DFT results

1. intermetallic TaRu₂Cu (I4̄m2): MACE-MPA-0 (machine-learned potential) minimum optical phonon frequency ω_min at the Γ point (imaginary modes negative) 87.59 cm⁻¹
2. Ca₃AlGa₂Si₂NbO₁₄ (C2), +0.5% [100] uniaxial strain: HSE06 calculated lowest direct band-gap energy E_dir 5.518 eV
3. intermetallic Sc₄PdNi₂Cu (R3̄m), under +1.5% shear between [0001] and [11̄00]: r²SCAN minimum optical phonon frequency ω_min at the Γ point (imaginary modes negative) 72.54 cm⁻¹
4. intermetallic LiYAuIn (F4̄3m): r²SCAN formation enthalpy -0.74 eV/atom
5. C (Fd-3m), -1.2% uniaxial strain along [111]: HSE06 calculated energy band gap 5.39 eV [experiment: unstrained C (diamond, Fd-3m): band gap 5.4 eV (0 K)]
6. ScTaTi2P2 (I4mm): GGA-PBEsol in-plane ρ0 × λ (⊥ c) 13.47 10⁻¹⁶ Ω m², ρλ along the c-axis 134.2 10⁻¹⁶ Ω m², Hill-averaged Poisson ratio 0.263, isotropic aggregate VP 6.423 km s⁻¹, aggregate shear-wave velocity VS 3.640 km s⁻¹, Debye temperature derived from elastic moduli 487.2 K
7. Be₂Cd₄STe₅ (P3m1): PBEsol+SOC (remark: doubtful: it includes the strain energy of another functional's geometry) formation enthalpy -0.26 eV/atom
8. plumbic chloride (C2/c), pressurized to 1.5 GPa: MACE-MPA-0+D3(BJ) (machine-learned potential) (remark: without LO-TO splitting) highest optical phonon frequency at Γ 316 cm⁻¹
9. In8SnPb (C2/m): SG4 volume per atom 26.0 A^3/atom
10. intermetallic Sc₂Pt₃Zn (P3̄m1): SG4 volume per atom 16.2 A^3/atom
11. delta-InNi: r²SCAN volume per atom 15.1 A^3/atom
12. zirconium indium nitride Zr₃InN (Pmmm): SCAN average DOS within approximately ±0.2 eV of the Fermi level 0.629 states/eV per atom
13. half-Heusler PbPtZr: PET-OMat-S (machine-learned potential) (remark: without LO-TO splitting) highest optical phonon frequency at Γ 167 cm⁻¹
14. intermetallic VWIrCu (Pmmm): HSE06 calculated energy band gap 0.00 eV
15. intermetallic IrPt₃ (Pm3̄m), fixed IrRh₃ cell: HSE06 average DOS within approximately ±0.2 eV of the Fermi level 0.883 states/eV per atom
16. calcium scandium telluride CaSc₂Te₃ (P3̄m1): HSE06 formation enthalpy -1.43 eV/atom